Calculated properties

Zn4S3Se (space group P3m1), (11-20) surface, 3.8 Å film
functional: PBEsol
theoretical smallest direct gap: 2.932 eV

TiCrS4 (space group P2/m, monoclinic), free-standing 2D crystal, 2 layers
functional: rev-vdW-DF2
work function: 6.15 eV

MoFe(0 1 0) surface (space group Cmme, orthorhombic), 8.3 Å film
functional: PBEsol
magnetic moment: 1.11 μB per atom

rock salt NiH
functional: PW91
mean Fermi velocity: 4.095 10⁵ m/s

NiIrGe(0 0 1) surface (space group P4/nmm, tetragonal), 6.1 Å film
functional: PBEsol
surface energy: 1.73 J/m²

TaVC2(11-20) surface (space group R-3m, rhombohedral), 7.7 Å film
functional: PBE
surface energy: 3.21 J/m²

Be2BrCl3 (space group Cm)
functional: r²SCAN+rVV10
remark: doubtful: it includes the strain energy of another functional's geometry
energy of mixing from BeBr2 and BeCl2 in the Ibam structure: 2.746 meV/atom

Ag5In3 (space group P-3m1)
functional: PBE
formation energy: 0.06 eV per atom